First-principles data

Sc<sub>2</sub>SbAsO<sub>6</sub> [Pm, No. 6] | PBEsol | directional harmonic mean hole mass ⟨1/m<sub>h</sub>*⟩⁻¹: 1.762 m_0 | alloy formation enthalpy from the R3m parent compounds ScAsO<sub>3</sub> and ScSbO<sub>3</sub>: 2.894 meV atom⁻¹
Nb<sub>3</sub>Ni<sub>2</sub> [I4/mmm, No. 139], (110) facet, 4.5 Å film | r2SCAN | mean NN distance: 2.480 Å | film thickness t from the outermost nuclear positions: 2.222 Å | smallest interatomic separation: 2.413 Å
R-niobia, (010) facet, 7.6 Å film | r2SCAN | EA: 3.9 eV; vs experiment: Nb2O5 (phase not stated): electron affinity = 4.25 eV
RbHgF<sub>2</sub>Br [P2<sub>1</sub>/m, No. 11] | r2SCAN | smallest interatomic separation: 2.133 Å
SrPO3F [P21/c] | PBEsol | bulk modulus B: 55 GPa
CrAl [P4/nmm, No. 129], neutral H<sub>i</sub> defect, 32-atom cell | HSE06 | N(E) within ~0.4 eV of E<sub>F</sub>: 0.302 states/eV per atom
FePt<sub>3</sub>Ni<sub>12</sub> [Fmmm, No. 69], Mn<sub>Ni</sub> defect (next to 8 Ni and 4 Pt), 1 in 24 | PBEsol | ΔE<sub>sub</sub>: -0.3 eV
Sc<sub>10</sub>Ga<sub>3</sub>Bi<sub>3</sub> [P-62m, No. 189], neutral V<sub>Bi</sub> defect, 32-atom cell | PBEsol | N(E) within ~0.4 eV of E<sub>F</sub>: 0.915 states/eV per atom
W<sub>3</sub>Ir [Pm-3n, No. 223] | PET-OMat-S (machine-learned potential) | formation enthalpy: 0.0 eV/atom
ThOHCl [R-3m, No. 166], sheet, 3 layers | HISS | calculated band gap E<sub>g</sub>: 6.1 eV
Cs2SnHgBr6 [Fm-3m], neutral Sn interstitial, 40-atom cell | BLYP (remark: doubtful: the moment doesn't fit the electron count, so bands are partly filled on this k-mesh) | net spin magnetisation per cell: 1 Bohr magnetons | maximum local spin moment: 0.333 Bohr magnetons
AgVF<sub>6</sub> [C2/m, No. 12], (100) facet, 11.8 Å film | MS1 (remark: doubtful: it includes the strain energy of another functional's geometry) | γ<sub>surf</sub>: 0.1 J m-2